Computed values

According to r2SCAN meta-GGA, Sc₃Si (Pm3̄m) has a V/N of 20.4 Å3/atom.
At the r2SCAN meta-GGA level, Sr7MgAl16Si16O64 (P1) shows a V/N of 13.5 Å3/atom.
At the r²SCAN+rVV10 level, As₂CuGa₃Se₂ (P4̄m2) shows a V/N of 22.0 Å3/atom.
According to r2SCAN meta-GGA, Li5Ni2CuN3 (Amm2) has a V/N of 11.4 Å3/atom.
At the r2SCAN meta-GGA level, Zn3N2 (Ia-3) (no spin) shows a V/N of 11.5 Å3/atom.
According to r2SCAN meta-GGA, α-Hf₂O₉P₂ has a V/N of 13.1 Å3/atom.
At the r2SCAN meta-GGA level, Mn₂RhSe₄ (C2/m) shows a V/N of 19.4 Å3/atom.
At the r2SCAN meta-GGA level, GdInNi₄ (F4̄3m) shows a V/N of 14.4 Å3/atom.